1. cubic CaLaCuGa in F-43m: r2SCAN+SOC density of states within about 0.2 eV of the Fermi level 0.640 states/eV per atom, mean Fermi velocity 4.515 10⁵ m/s
2. rhombohedral Pt2CuIn4(10-11) in R-3m, film thickness 3.7 Å: r2SCAN density of states within about 0.2 eV of the Fermi level 0.516 states/eV per atom
3. YNi4GaAl2 in R-3m, (11-20) surface, 8.0 Å film: PBEsol density of states within about 0.2 eV of the Fermi level 0.609 states/eV per atom
4. FeAuSb4 in P2/m, (110) surface, 12.5 Å film: MS-PBEl density of states within about 0.2 eV of the Fermi level 0.261 states/eV per atom
5. tetragonal HfTiCu in P4/mmm: HISS density of states within about 0.2 eV of the Fermi level 0.361 states/eV per atom
6. Pd2NiGe4 in R-3m, (11-20) surface, 3.9 Å film: HSE06 density of states within about 0.2 eV of the Fermi level 0.303 states/eV per atom
7. tetragonal LaAuN(100) in P4/nmm, film thickness 7.3 Å: PBEsol density of states within about 0.2 eV of the Fermi level 0.262 states/eV per atom
8. tetragonal W8Mo(110) in I4/mmm, film thickness 6.7 Å: PBEsol density of states within about 0.2 eV of the Fermi level 0.859 states/eV per atom
9. orthorhombic Au2CuSn3(010) in Cmcm, film thickness 11.2 Å: SG4 density of states within about 0.2 eV of the Fermi level 0.490 states/eV per atom
10. cubic IrGe2(110) in Fm-3m, film thickness 8.4 Å: LDA density of states within about 0.2 eV of the Fermi level 0.529 states/eV per atom
11. monoclinic Y6P5As(010) in C2/m, film thickness 17.9 Å: LDA density of states within about 0.2 eV of the Fermi level 0.183 states/eV per atom
12. HfTi2N in Cmmm: WC density of states within about 0.2 eV of the Fermi level 0.422 states/eV per atom, mean Fermi velocity 3.622 10⁵ m/s
13. tetragonal VRuAg2 in P4/nmm: SCAN+rVV10 density of states within about 0.2 eV of the Fermi level 0.487 states/eV per atom
14. tetragonal SrMgPdSi2(100) in I-4m2, film thickness 6.3 Å: HSE06 density of states within about 0.2 eV of the Fermi level 0.315 states/eV per atom
15. monoclinic Ag8In3(110) in C2/m, film thickness 11.2 Å: r2SCAN density of states within about 0.2 eV of the Fermi level 0.291 states/eV per atom
16. tetragonal CrPd4(001) in I4/m, film thickness 5.8 Å: r2SCAN (remark: not the ground state) density of states within about 0.2 eV of the Fermi level 1.160 states/eV per atom, spin polarisation near the Fermi level 64.58 %, largest spin moment on one atom 3.725 μB